compound, symmetry, case, functional, remark, result
gas-phase dissociative ionization e⁻ + Si(NH2)(OMe)2 → Si(OMe)2 + NH2⁺ + 2 e⁻, -, -, PBE0-D3(BJ)//ωB97X-D3(BJ), not checked against measurements, thermochemical onset at 0 K 13.62 eV
"freestanding (011)-oriented HfO2 thin film 8 cation layers thick, cut from the ferroelectric orthorhombic Pca2_1 phase", -, "polar axis c, 1×2 cell, with 1 × (O²⁻ added on the positive face and O²⁻ taken off on the negative face) per 74 Å² cell", r²SCAN+rVV10, not checked against measurements, "average Bader charge on the cations of cation plane 1, counting from the surface with positive polarization charge 2.58 e; average Bader charge on the cations of cation plane 2, counting from the surface with positive polarization charge 2.65 e; average Bader charge on the cations of cation plane 3, counting from the surface with positive polarization charge 2.66 e; average Bader charge on the cations of cation plane 4, counting from the surface with positive polarization charge 2.66 e; average Bader charge on the cations of cation plane 5, counting from the surface with positive polarization charge 2.66 e; average Bader charge on the cations of cation plane 6, counting from the surface with positive polarization charge 2.65 e"
amorphous In-Ga-Zn-O (In:Ga:Zn = 10:1:1), -, "O atom (bonded to 2 In and 1 Ga; 2.78 Å from the defect) at an O vacancy holding one H (charge -1; as H on metal; the missing O was bonded to 3 In; nearest metals In at 2.1 Å, In at 2.1 Å, In at 3.1 Å, In at 3.6 Å and Ga at 3.7 Å)", DFT (r2SCAN), "such values missed their lab check; a learned potential made the glass; it may ionize in a larger cell; metals trap two of the electrons, and in HSE06 such forms are almost never as stable as charge +1; includes a lasting rearrangement of the glass", NQCC C_Q for ¹⁷O 5.62 MHz; quadrupole asymmetry parameter η 0.49
single O atom adsorbed on free-standing puckered SnS monolayer, -, -, r²SCAN+rVV10, -, stable defect charge q (E_F = midgap) 0.00 e
pristine (0001) facet of β-phase Si3N4, -, "N atom (in C3H8N; bonded to 2 C, and to Si of the surface) of the adsorbed product of the step Hf(NEtMe)4 → Hf(NEtMe)3* + NEtMe*, coverage 0.67 per nm²", PBEsol ΔSCF on r²SCAN+rVV10 geometries, "not checked against measurements; the surface is metastable, as it has a lower form; the product may have lower forms", XPS chemical shift of N 1s referenced to N bonded to 2 C and one Hf in TEMAHf vapor 0.65 eV
low quartz (silicon(IV) oxide), -, "N–Ga defect pair (N_O–Ga_Si), charge +1, spin 1/2, about C1 symmetry, nucleus: Ga with 3 O at 1.74 to 2.06 Å and 1 N at 1.95 Å, part of the defect, 1.95 Å from the atom with the most spin", hybrid DFT (HSE06), -, ⁶⁹Ga quadrupolar coupling constant C_Q -58.8 MHz; η 0.89; atomic spin population (Voronoi partitioning) -0.005 electrons; s-orbital spin population in the atom's PAW sphere -0.005 electrons; PAW-sphere p spin population of the atom -0.007 electrons; d-orbital spin population in the atom's PAW sphere 0.004 electrons
otherwise H-covered Si(001)-2×1, -, "band of the symmetric Si-H stretch of SiH3 bonded to Ge (one mode per cell) at the reacting site after the step Si2H6(g) → SiH3* + SiH3* (at the two atoms of one dimer (bare Si and bare Ge)), 2.4 nm² cell", DFT (PBEsol), "not checked against measurements; the product may have lower forms; rough, from few k-points", "infrared band strength per cell, summed over the two in-plane axes 31 km/mol"
amorphous InGaZnO4 of low density (5.53 g/cm³), -, "Ga atom (bonded to 4 O; 3.42 Å from the defect) at interstitial H (charge +1; as a hydroxyl; nearest metals Zn at 2.3 Å, Zn at 2.4 Å, In at 2.5 Å, Ga at 2.7 Å and Ga at 3.4 Å)", DFT (r2SCAN), such values missed their lab check; a learned potential made the glass, nuclear quadrupole coupling constant C_Q of ⁷¹Ga -8.3 MHz; quadrupole asymmetry parameter η 0.59
CH3CHI* on Rh(111), -, -, optB88-vdW//rev-vdW-DF2, "the same calculation in rev-vdW-DF2 missed its lab check; some starts fell apart, so it may be short-lived", "formation energy E_f with respect to gaseous CH4, HI and H2 1.96 eV"
Rh6Sn4B, P63/mmc, r2SCAN structure, hybrid DFT (HSE06), -, average Fermi velocity 5.62 ×10⁵ m/s
zircon-type ZrSiO4, -, "Si vacancy (V_Si), charge -1, spin 1/2, about C1 symmetry, nucleus: O with 1 O at 1.31 Å and 2 Zr at 2.20 to 2.32 Å, 1.31 Å from the atom with the most spin", DD-PBE0 on HSE06 geometries, the state is in doubt, isotropic ¹⁷O HFCC -27.6 MHz; ¹⁷O axial hyperfine parameter b with A∥ = a + 2b -49.8 MHz; ¹⁷O NQCC -13.8 MHz; atomic spin population (Voronoi partitioning) 0.274 electrons
"polar orthorhombic (Pca21) Hf0.5Zr0.5O2 with La on 3.12% of the cation sites, Ga on 3.12% of the cation sites and compensating vacancies on 1.56% of the O sites", -, "stress-free, one quasi-random Hf15Zr15LaGaO63 cell, uniform polarization reversal with the polar and spacer layers swapping roles", HSE06 on r²SCAN+rVV10 geometries, "not checked against measurements; the band's highest image may be no saddle; may be too low, as this method's own top may lie elsewhere; another path to the same state is lower", polarization switching barrier 37.4 meV per formula unit